DFT results

LaCuAs2 (I4/mmm) was studied in r²SCAN, where its electrons per atom (filled shells, La 5d) equals 2.1, its electrons per atom (filled shells, La 4f) equals 0.2, its band centre from the Fermi level (filled shells, La 4f) equals -1.62 eV, its electrons per atom (filled shells, Cu 3d) equals 9.7, its band centre from the Fermi level (filled shells, Cu 3d) equals -2.84 eV and its electrons per atom (filled shells, As 4s) equals 1.6.